First-principles data

With PBEsol+SOC, we obtain for Al2CoIr2ReTi2 [P-4m2] a net magnetic moment of 0.01 μB/atom.
Calculations on L12 Fe3Pt [Pm-3m] with PBEsol yield a net magnetic moment of 2.07 μB/atom. Measurements on it find a saturation moment per atom of 2.24 μB (Cu3Au type, 0 K, ordered state).
Calculations on Mn2NiAl3 [P4/mmm] with SOGGA yield a net magnetic moment of 0.70 μB/atom.
With HSE06, we obtain for elpasolite Cl6Cs2NaTb a net magnetic moment of 0.60 μB/atom.
With PBEsol, we obtain for Sc6Ru4FeCo intermetallic [P4/mmm] (uniaxially strained by +2% along [100]) a net magnetic moment of 0.12 μB/atom.
With TM, we obtain for ZrCrSb (zirconium chromium antimonide) [Pnma] (uniaxially strained by +1.6% along [010]) a net magnetic moment of 0.00 μB/atom.
Calculations on Rh2O3(II)-type iron(III) oxide with PBEsol yield a net magnetic moment of 0.40 μB/atom. Measurements on Fe2O3 (γ, spinel, Fd-3m) find a saturation moment per atom of 0.46 μB.
With HSE06, we obtain for Rb2MnF4 (rubidium tetrafluoromanganate(II)) [I4/mmm] a net magnetic moment of 0.71 μB/atom.
With PBEsol+SOC, we obtain for BaSrCo4O8 [P-3] a net magnetic moment of 0.00 μB/atom.
With PBEsol, we obtain for Ba4Co2AuZn intermetallic [P-6m2] (cell parameters taken from Ba4Rh2AuZn) a net magnetic moment of 0.16 μB/atom.
Calculations on LaCoGe (lanthanum cobalt germanide) [P4/nmm] (-2.25% biaxial strain parallel to (001), zero out-of-plane strain) with mBEEF yield a net magnetic moment of 0.11 μB/atom.
Calculations on FePd4Ni4 intermetallic [I4/mmm] (+3% (110) biaxial strain) with r²SCAN yield a net magnetic moment of 0.84 μB/atom.